First-principles data

Q: What does r2SCAN meta-GGA give for PbPt6Hf (space group P4/mmm, #123)?
A: The net spin moment is 0.0 Bohr magnetons per atom.

Q: What does r2SCAN meta-GGA give for In2CoSc3 (space group P4/mmm, #123)?
A: The net spin moment is 0.1 Bohr magnetons per atom.

Q: What does r2SCAN meta-GGA give for Hf2ZnAl5 (space group Pbam)?
A: The net spin moment is 0.0 Bohr magnetons per atom.

Q: What does DFT (PBEsol) give for Ni3CoGe4 (space group Pm, #6)?
A: The net spin moment is 0.0 Bohr magnetons per atom.

Q: What does r2SCAN+U give for Cu20NbO40As7 (space group P1, #1)?
A: The net spin moment is 0.0 Bohr magnetons per atom.

Q: What does r2SCAN+rVV10 give for B4 magnesium sulfide?
A: The net spin moment is 0.0 Bohr magnetons per atom.

Q: What does r2SCAN meta-GGA give for GaSr2Si (space group Amm2, #38)?
A: The net spin moment is 0.0 Bohr magnetons per atom.

Q: What does r2SCAN meta-GGA give for Th2LiSi2 (space group P4/mbm, #127)?
A: The net spin moment is 0.0 Bohr magnetons per atom.